elementary step MoBr4* + Al* → MoBr3* + AlBr* on Mo(110)
functional: r²SCAN+rVV10//rev-vdW-DF2
remark: the same calculation in rev-vdW-DF2 missed its lab check; close to its periodic image, so may depend on the cell's size; a reactant or product has no intact minimum; further bonds break past the saddle
activation energy Ea (reference: reactants adsorbed separately): 0.52 eV

the reaction Ru(acac)* + O* → Ru(CH3C(O)CHC(CH2)O)* + OH* on Ru(10-15), acac: acetylacetonate
functional: r²SCAN+rVV10//rev-vdW-DF2
remark: the same calculation in rev-vdW-DF2 missed its lab check
activation energy Ea (reference: reactants adsorbed separately): 1.42 eV

elementary step CHCHCHCHC* + O* → CCHCHCHC* + OH* on Co(0001)
functional: optB88-vdW//rev-vdW-DF2
remark: the same calculation in rev-vdW-DF2 missed its lab check; the program warned about an electronic state
activation energy Ea (reference: reactants adsorbed separately): 1.09 eV

reaction Rh(CH2CHCHCH2)(Cp)* + O* → Rh(CH2CHCHCH2)* + cyclo[CH(O)CHCHCHCH]* on Rh(111)
functional: r²SCAN+rVV10//rev-vdW-DF2
remark: the same calculation in rev-vdW-DF2 missed its lab check; a lower path, on which other bonds change too, may exist; only an estimate, as no saddle converged; the slab's lower magnetic state isn't used
activation energy Ea (reference: reactants adsorbed separately): 1.61 eV

TaCl2(a) + H(a) → TaCl(a) + HCl(a) on an ε-TaN(10-11) slab terminated by N atoms
functional: RPBE//rev-vdW-DF2
remark: freeing the products takes more than this barrier; probably too high; only an estimate, as no saddle converged; a reactant or product has no intact minimum
activation energy Ea (reference: reactants adsorbed separately): 2.61 eV

the reaction CH3C(O)CHCHCHCH* + O* → CH2C(O)CHCHCHCH* + OH* on Ir(211)
functional: optB88-vdW//rev-vdW-DF2
remark: the same calculation in rev-vdW-DF2 missed its lab check; the barrier may be too low, as DFT didn't follow the whole path
activation energy Ea (reference: reactants adsorbed separately): 1.15 eV

reaction step from WCl5* and AlH2* to WCl4* and AlH2Cl* on the W(110) facet
functional: rev-vdW-DF2
remark: this method missed its lab check; the barrier may be far too high, as the path may not begin at the reactant's lowest pose; only an estimate, as no saddle converged
activation energy Ea (reference: reactants adsorbed separately): 0.67 eV

elementary step CHCHCHCHCHO* + O* → CCHCHCHCHO* + OH* on Ni(111)
functional: RPBE//rev-vdW-DF2
activation energy Ea (reference: reactants adsorbed separately): 1.36 eV

reaction Al(CH3CH(CH2)CH3)2* + TiCpCl3* → Al(CH3CH(CH2)CH3)2Cl* + TiCpCl2* on Al-terminated Al3Ti(110)
functional: r²SCAN+rVV10//rev-vdW-DF2
remark: the same calculation in rev-vdW-DF2 missed its lab check; may include the slab's own magnetism; the program warned about an electronic state; a lower minimum lies just before the saddle; the top lies below the separated reactants or products
activation energy Ea (reference: reactants adsorbed separately): -0.01 eV

reaction MoCl* + H* → Mo* + HCl* on Mo/Si-terminated tetragonal MoSi2(110)
functional: optB88-vdW//rev-vdW-DF2
remark: the same calculation in rev-vdW-DF2 missed its lab check; a lower minimum lies just before the saddle
activation energy Ea (reference: reactants adsorbed separately): 2.12 eV

the reaction TiF4* + SiH3* → TiF3* + SiH3F* on Si-terminated C54-TiSi2(111)
functional: rev-vdW-DF2
remark: this method missed its lab check; only an estimate, as no saddle converged
activation energy Ea (reference: reactants adsorbed separately): 0.51 eV

surface reaction MoF5_ads + H_ads → MoF4_ads + HF_ads on Si-terminated Mo3Si(110)
functional: RPBE//rev-vdW-DF2
remark: a lower path, on which other bonds change too, may exist
activation energy Ea (reference: reactants adsorbed separately): 1.12 eV

surface reaction WOCl4(ads) + SiH3(ads) → WOCl3(ads) + SiH3Cl(ads) on Si-terminated tetragonal WSi2(112)
functional: optB88-vdW//rev-vdW-DF2
remark: the same calculation in rev-vdW-DF2 missed its lab check; further bonds break past the saddle
activation energy Ea (reference: reactants adsorbed separately): 1.20 eV

step in which adsorbed Al(C2H5)3Cl and adsorbed Ta(CH3)3Cl react to give adsorbed Ta(C2H5)(CH3)3Cl and adsorbed Al(C2H5)2Cl on Al-terminated Al3Ta(110)
functional: optB88-vdW//rev-vdW-DF2
remark: the same calculation in rev-vdW-DF2 missed its lab check; the barrier may be too low, as DFT didn't follow the whole path; a much lower path may exist; an earlier saddle may be higher
activation energy Ea (reference: reactants adsorbed separately): 1.91 eV

RuF5(ad) + SiH3(ad) → RuF4(ad) + SiH3F(ad) on RuSi(110) (CsCl prototype, Ru/Si termination)
functional: rev-vdW-DF2
remark: this method missed its lab check; the saddle has no imaginary mode on a rigid slab; further bonds break past the saddle
activation energy Ea (reference: reactants adsorbed separately): 0.89 eV

reaction Ni(EtCp)* + H* → Ni* + EtCpH* on Si-terminated NiSi2(111), EtCpH: 1-ethylcyclopentadiene
functional: rev-vdW-DF2
remark: this method missed its lab check; the path may rise further; only an estimate, as no saddle converged
activation energy Ea (reference: reactants adsorbed separately): 1.37 eV